Computed values

1. LuInCl6 (C2/m): HSE06+D3 total energy with respect to the C2/c-ordered phase 2.047 meV per atom
2. Pb3S2Te (No. 12), Immm configuration: HSE06 total energy with respect to the C2/c-ordered phase 4.727 meV per atom